Crystal	Symmetry	Method	Result
Cu3HfO5	P2_1	r2SCAN	density 7.71 g/cm^3; energy above the convex hull of competing phases 38 meV/atom; cohesive energy E_c 5.33 eV atom⁻¹
NbRuS4	P1	r²SCAN+rVV10	density 5.22 g/cm^3; energy above the convex hull of competing phases 69 meV/atom; cohesive energy E_c 5.21 eV atom⁻¹; Fermi-level density of states 0.09 per eV per atom